{"compound": "As4CuHf2", "space_group": "P-4m2", "system": "Zn substitutional on Cu, site fraction 1/4", "method": "SOGGA", "remark": "doubtful: it includes the strain energy of another functional's geometry", "substitutional energy [eV]": 0.4}
{"compound": "purple plague (AuAl2)", "space_group": "Fm-3m", "system": "Cd substituting for Al, 1 in 16", "method": "PET-OMat-S (machine-learned potential)", "substitutional energy [eV]": 0.8}
{"compound": "Ag3Al2Sr", "space_group": "P6/mmm", "system": "In substitutional on Ag, site fraction 1/18", "method": "PET-OMAD-S (machine-learned potential)", "substitutional energy [eV]": 0.2}
{"compound": "Ga3Al4As2Sb5", "space_group": "P1", "system": "Ge substituting for Al (site 3 of 4), 1 in 8", "method": "PET-MAD-S 1.6 (machine-learned potential)", "substitutional energy [eV]": 1.0}
{"compound": "AgZn2AlO4", "space_group": "I-42m", "system": "Pb substituting for Al, 1 in 4", "method": "SevenNet-0 (machine-learned potential)", "substitutional energy [eV]": 6.1}
{"compound": "MgAg2SnTe4", "space_group": "I-4", "system": "Pb substituting for Ag (site 2 of 2), 1 in 8", "method": "BEEF-vdW", "remark": "doubtful: it includes the strain energy of another functional's geometry", "substitutional energy [eV]": 0.1}
{"compound": "monoclinic AlNbO4", "space_group": "C2/m", "system": "Hf substituting for Al, 1 in 6", "method": "HSE06", "substitutional energy [eV]": 0.1}
{"compound": "CrB-type scandium monosilicide", "system": "Hf substitutional on Sc, site fraction 1/14", "method": "HSE06", "remark": "doubtful: it includes the strain energy of another functional's geometry", "substitutional energy [eV]": 0.1}